Computed values

Within r2SCAN+rVV10+SOC, AlZn₂PdPt₂Ti₃ (Amm2) is found to have a density of states within about 0.2 eV of the Fermi energy of 0.588 states/eV per atom.
Cd₂AgSc (Fm-3m) (with the lattice vectors of ScAgZn₂) was studied in hybrid DFT (HSE06), where its calculated electronic band gap equals 0.0 eV.
Within DFT-PBEsol, GaPt₃Ba₂ (Pmm2) is found to have a Debye characteristic temperature from elastic data of 167.9 K.
Within DFT (r2SCAN), YAl2 (P6/mmm) is found to have a volume per atom of 21 Å^3/atom.
Within hybrid DFT (HSE06), CsIn4I5 (I4/m) is found to have a calculated electronic band gap of 2.5 eV.
Within hybrid DFT (HSE06), CaSnS2 (P4/mmm) (-3% biaxial strain in the (001) plane) is found to have a volume per atom of 23 Å^3/atom.
Within DFT-PBEsol, BeZnPbTe3 (Cc) is found to have a formation energy per atom of -0.2 eV/atom.
Zn₃CdCaSe₅ (Imm2) was studied in DFT-PBEsol, where its hole effective mass (harmonic mean over directions) equals 0.715 m0.
Ga4AlN2Sb3 (R3m) was studied in rMGGAC, where its calculated electronic band gap equals 0.0 eV.
Within DD-PBE0, MgCa₃C₆ (Pm) is found to have a calculated electronic band gap of 2.1 eV.
Within optB88-vdW, CaLaNi2Si4 (Amm2) is found to have a volume per atom of 18 Å^3/atom.
Pt₂PdFe (P4/mmm) (+1.5% axial strain in the [110] direction) was studied in hybrid DFT (HSE06), where its density of states within about 0.2 eV of the Fermi energy equals 0.409 states/eV per atom, its largest local spin magnetic moment μ_spin equals 3.835 Bohr magnetons, its energy difference ΔE with respect to the unstrained lattice equals 2.568 meV per atom and its tension-positive uniaxial stress equals 3.471 GPa.
Within DFT (LDA), ZnSiO₃ (Amm2) is found to have a calculated E_g^dir of 2.984 eV.
In3GaSb4 (I-42m) was studied in PET-OMAD-S (machine-learned potential) (remark: without LO-TO splitting), where its maximum zone-center phonon frequency (no LO-TO splitting) equals 199 cm^-1.
Within DFT-PBEsol, RuRhPt4Al6 (I4/mmm) is found to have a bulk modulus of 192 GPa.
ordered GaP₀.₅Sb₀.₅ (Cm) was studied in hybrid DFT (HSE06), where its calculated electronic band gap equals 0.6 eV.
Hf₂N₂Se (P6₃/mmc) was studied in DFT (r2SCAN), where its electron band mass equals 0.42 m0.
Ti₃SeS (Cmcm) was studied in GFN1-xTB (tight binding), where its calculated electronic band gap equals 0.0 eV.
GaMoHfC (P-3m1) was studied in DFT-PBEsol, where its softest optical mode frequency at q = 0 (negative if unstable) equals 70.80 cm^-1, its phonon contribution to the basal-plane electrical resistivity at 300 K equals 24.03 micro-ohm cm, its c-axis resistivity due to electron-phonon scattering at 300 K equals 103.4 micro-ohm cm, its EPC constant λ equals 0.406 and its mean free path of electrons at 300 K equals 7.242 nm.
Within PET-OMat-S (machine-learned potential), CoNi2Mn (R-3m) is found to have a VRH shear modulus G of 95.84 GPa, a Young's modulus (Voigt–Reuss–Hill average) of 239.2 GPa, an elastic stiffness coefficient c11 of 316.1 GPa, an elastic stiffness coefficient c12 of 103.9 GPa, an elastic stiffness coefficient c13 of 57.40 GPa and an elastic stiffness coefficient c33 of 355.0 GPa.
Within PET-OMat-S (machine-learned potential), B1 AlN ((001) plane strained biaxially by +2.4%, remaining dimensions unchanged) is found to have an energy difference ΔE with respect to the unstrained lattice of 16.05 meV per atom and a half-trace of the in-plane stress tensor (compression negative) of 12.30 GPa.
Within r2SCAN+D3(BJ)-ATM, GaScLi₂S₄ (I-4) is found to have a softest optical mode frequency at q = 0 (negative if unstable) of 113.0 cm^-1, an average electronic part of the relative permittivity of 4.514, a long-wavelength refractive index n_∞ averaged over polarisation directions of 2.125 and a refractive index difference n_e − n_o of 0.065.
Cd₄YSr (I-4m2) was studied in DFT (r2SCAN), where its formation energy per atom equals -0.2 eV/atom.
ordered Hf₀.₅Zr₀.₅O₂ (Cmmm) was studied in DFT-PBEsol, where its calculated E_g^dir equals 3.614 eV.